{"compound": "AlN(10-10), with one NH2 on each top Al and one H on each top N", "system": "etch step *Al + *NH2 + HI(g) → *Al-I + NH3(g) (HI turning NH2 into NH3), 0.93 nm² cell", "method": "r²SCAN+rVV10", "Al-I distance in the product between the atoms that were meant to bond [Å]": 4.05}